Computed values

At the AK13 level, HfW2O8 (P-3m1) shows a calculated band gap of 4.30 eV.